Computed values

Compound, Symmetry, System, Theory, Remark, Result, measured
D03 Fe3Ga, No. 225, -, DFT (LDA), -, density of states within about 0.4 eV of the Fermi level 1.031 states/eV per atom; spin polarisation near the Fermi level -16.08 %; largest spin moment on one atom 2.309 μB, "ordered moment 2.18 μB (for Fe, 298 K, site D)"
Y4ZnAl3, No. 123, "(110) surface, 7.5 Å film", r²SCAN+SOC, doubtful, density of states within about 0.2 eV of the Fermi level 0.877 states/eV per atom, -
In3S4, No. 2, -, DFT-HSE06, -, density of states within about 0.4 eV of the Fermi level 0.150 states/eV per atom, -
Ti3VC2N2, No. 12, "(010) surface, 6.0 Å film", DFT-HSE06, -, work function 3.60 eV, -
La2RuAlO6, No. 148, "(11-20) surface, 5.5 Å film", DFT-PBEsol, -, ionization energy 4.71 eV, -
ordered In0.4Ga0.6P0.4Sb0.6, No. 8, "Ga(In)⁰ defect (next to 2 P and 2 Sb), 30-atom cell, from the pure elements", DFT-r2SCAN, -, defect formation energy 0.05 eV, -
ordered BaIn0.5Ga3.5, No. 115, -, MS-PBEl, -, density of states within about 0.4 eV of the Fermi level 0.289 states/eV per atom, -
MnCo2Ni12, C2/m, -, DFT-PBEsol, -, volume 10.5 Å³/atom, -
Ti2TaAl3, No. 65, "(010) surface, 17.8 Å film", DFT (LDA), -, work function 4.14 eV, -
Pt5PdGe2Si, Amm2, "(010) surface, 22.8 Å film", HSE12s, doubtful: it includes the strain energy of another functional's geometry, surface energy 1.48 J/m2, -
Ta2N, P-31m, "B substituting for N (site 2 of 2), 1 in 9", DFT-r2SCAN, -, substitution energy 1.30 eV, -
Au2Al, -, "(110) film, about 8 Å thick", DFT-HSE06, -, density of states within about 0.2 eV of the Fermi level 0.299 states/eV per atom, -